With RPBE, we obtain for substitutional zinc on the aluminum site (ZnAl) (next to 9 Al, 2 Mo and 3 Ru) in Al₄MoRu in Cmmm, no. 65 (1-in-24 replacement) a density of states within about 0.4 eV of the Fermi level of 0.829 states/eV per atom. Calculations on a (110)-oriented zinc-blende tin carbide surface (8.9 Å layer with hydrogen surface passivation) with PET-MAD-S 1.6 (machine-learned potential) yield a surface energy relative to the bulk and H2 molecules of -0.088 J/m². Calculations on a neutral vacant germanium site (VGe) in a sheet of germanium monoselenide (36-atom cell, Se-rich growth conditions) with DFT-PBE yield a defect formation energy of 0.83 eV. Calculations on Al₃As₂Sb in Imm2, no. 44 with DFT-PBEsol yield an energy of formation of -0.32 eV/atom.